Calculated properties

Formula; Space group; System; Functional; Result
MoNb₂ZrS₈; #156; neutral vacant S site (Va_S) (site 6 of 8), supercell of 36 atoms; PBEsol+DMFT; "largest persistent d-electron local moment in the paramagnet 0.454 μB; max. instantaneous d moment 1.816 μB"
NiZr₆Si₅; #2; large pair separation; DFT-LDA; N(E) within ~0.4 eV of EF 0.572 states/eV per atom
β-trisilicon tetranitride; -; Ir-on-Si substitution (Ir_Si), 1 out of 18; mBJ; "net μ_spin per cell 1 μB; max. atomic spin moment ms 0.581 μB"
Ag₃NaK₂C₆N₆; #162; -; HSE; "theoretical maximum gap around the Fermi energy 3.584 eV; theoretical highest occupied to lowest unoccupied eigenvalue gap 3.584 eV"